Computed values

[HSE06] Tl2SeO3 in P-3m1: calculated lowest direct bandgap = 3.40 eV